{"compound": "NiRh2Ir", "space_group": "Pmmm", "method": "r²SCAN", "nickel 3d occupation number per atom": 8.7, "occupied Ni 3d band center relative to the Fermi level [eV]": -2.09, "rhodium 4d occupation number per atom": 8.2, "occupied Rh 4d band center relative to the Fermi level [eV]": -3.24, "iridium 5d occupation number per atom": 7.8, "occupied Ir 5d band center relative to the Fermi level [eV]": -3.85}
{"compound": "CaPtCuSi2", "space_group": "I-4m2", "method": "r²SCAN", "electric field gradient Vzz at Ca [×10²¹ V/m²]": -0.32, "(Vxx − Vyy)/Vzz at the Ca site": 0.00, "abs(CQ) for Ca [MHz]": 0.320, "maximum calcium nuclear quadrupole resonance (NQR) frequency [MHz]": 0.069, "electric field gradient Vzz at Cu [×10²¹ V/m²]": 0.81, "(Vxx − Vyy)/Vzz at the Cu site": 0.00}
{"compound": "MoNbCsO₆", "space_group": "P3", "method": "r²SCAN", "conduction-band effective mass [m_e]": 7.80}
{"compound": "Pt₂Pd₃V", "space_group": "Cmmm", "method": "r²SCAN", "magnetic moment [μB per atom]": 0.23}
{"compound": "GaY₄TeSe₂", "space_group": "P2/m", "method": "r2SCAN+rVV10", "optical absorption per unit volume of a small spherical particle in water between 400 and 700 nm [μm²/μm³]": 22, "optical absorption per unit volume of a small spherical particle in water between 700 and 1350 nm [μm²/μm³]": 10}
{"compound": "PaLa₂Na₃Se₆", "space_group": "C2/m", "method": "HSE", "theoretical Eg [eV]": 0.00}
{"compound": "ZnAu₆", "space_group": "R-3m", "method": "r²SCAN", "atomic volume [Å³ per atom]": 17.1}
{"compound": "SnGa₃Au₄La₂", "space_group": "P-4m2", "method": "r²SCAN", "dNN(Au–Ga) [angstrom]": 2.51, "dNN(Au–Sn) [angstrom]": 2.72, "dNN(La–Ga) [angstrom]": 3.40}